DFT results

When LaAg3Ga [Cm] is calculated with PBEsol, the volume is 20.6 Å³/atom.